Computed values

| Crystal | Symmetry | Theory | Volume per atom [Å3/atom] |
|---|---|---|---|
| Nb6FePd | Pm-3 | BEEF-vdW | 17.0 |